* Ga2AlNSb2 (P3m1): SevenNet-0 (machine-learned potential) volume 23.4 Å^3/atom
* Mg5Lu (P4/mmm): vdW-DF-cx DOS within ~0.2 eV of EF 0.484 states/eV per atom
* corundum-type In2O3 (R-3c), sheared by +0.75% between the [0001] and [1-100] axes: GLLB-SC (remark: doubtful: the differences between the cells may be largely numerical noise or rounding) electron effective mass m* 0.23 m₀; vs experiment: unstrained In2O3 (Ia-3): electron mass = 0.3 m_e (density-of-states)
* Ag8In3Bi (R3m): r2SCAN+SOC (remark: doubtful: the k-mesh, or the interpolation on it, may be too coarse) DOS within ~0.4 eV of EF 0.291 states/eV per atom
* SnPbCd2Br4I4 (P-1), +2.25% isotropic strain within the (100) plane: rVV10 calculated Eg 1.78 eV
* Sc4WMn5 (P4/mmm): DFT-PBEsol stiffness matrix element C13 80.25 GPa, stiffness matrix element C33 131.7 GPa, stiffness matrix element C44 63.96 GPa, largest local spin magnetic moment μ_spin 2.148 μ_B, Poisson's ratio (Voigt–Reuss–Hill average) 0.287, polycrystalline longitudinal sound velocity 5.213 km/s
* RbMnCl3 (P4/mbm), spins 120° spiral: hybrid DFT (HSE06) calculated Eg 3.91 eV
* Rh8Fe (I4/mmm), under 4 GPa: DFT-PBEsol DOS within ~0.2 eV of EF 1.222 states/eV per atom, near-EF spin polarization 16.89 %, largest local spin magnetic moment μ_spin 2.405 μ_B